First-principles data

crystal, space group, case, functional, remark, formation enthalpy [eV]
trigonal In2GaAlN4, #156, "neutral antisite Al on the Ga sublattice, 32-atom cell, from the pure elements", r2SCAN meta-GGA, -, -1.80
rhombohedral GaAl4PAs4, #160, "neutral vacant As site (site 3 of 4), 40-atom cell, from the pure elements", DFT (PBEsol), doubtful: it includes the strain energy of another functional's geometry, 3.83
orthorhombic Sn2GeSi5, #38, "neutral antisite Si on the Ge sublattice, 32-atom cell, from the pure elements", DFT (PBEsol), -, 0.04
tetragonal K2MnV2O7, #113, "neutral vacant vanadium site, 24-atom cell, from the pure elements", DFT (PBEsol), -, 9.94
monoclinic Na2Cu2TeO6, #12, "neutral vacant Cu site, 33-atom cell, from the pure elements", r2SCAN meta-GGA, doubtful: it includes the strain energy of another functional's geometry, 2.55
tetragonal Na6AsPS8, #81, "neutral vacant Na site (site 3 of 4), 32-atom cell, from the pure elements", PET-OMat-S (machine-learned potential), -, 2.60
triclinic Ga4AlPAs4, #1, "neutral vacant As site (site 3 of 4), 30-atom cell, from the pure elements", DFT (PBE), doubtful, 2.86
NbS2, -, "neutral S vacancy in a sheet, 36-atom cell, Nb-rich", PET-OMat-S (machine-learned potential), -, 0.50